1. gamma2-Mn5Al8 (R3m), Zn substituting for Mn (next to 6 Al and 6 Mn), 1 in 10: GGA-PBEsol (remark: doubtful) density of states within about 0.4 eV of the Fermi energy 0.597 states/eV per atom, spin polarisation near the Fermi level -15.48 %, net spin magnetic moment per cell 5.309 μB, maximum local spin moment 1.452 μB
2. ScPd5Si (P4/mmm): BEEF-vdW density of states within about 0.4 eV of the Fermi energy 0.204 states/eV per atom